P on In's site next to P on In's site in zinc-blende InP [F-43m] (charge -1, spin 1/2, about C1 symmetry, nucleus: P with 3 In at 2.54 to 2.56 Å and 1 P at 2.70 Å, 2.7 Å from the atom with the most spin) was studied in hybrid DFT (HSE06) (remark: this charge is never the stable one; the isotropic part lacks core polarization), where its smallest-magnitude principal value of the ³¹P hyperfine tensor equals 1085 MHz, its median-magnitude eigenvalue of A(³¹P) equals 1087 MHz and its largest-magnitude eigenvalue of A(³¹P) equals 1193 MHz. Within hybrid DFT (HSE06), Pt on Ga's site in zinc-blende GaP [F-43m] (charge -2, spin 1/2, about Cs symmetry, nucleus: P with 4 Ga at 2.35 to 2.38 Å, 5.87 Å from the atom with the most spin, mean of 4 alike) (remark: the isotropic part lacks core polarization) is found to have a smallest-magnitude principal value of the ³¹P hyperfine tensor of 42.5 MHz, a median-magnitude eigenvalue of A(³¹P) of 43.2 MHz and a largest-magnitude eigenvalue of A(³¹P) of 65.2 MHz.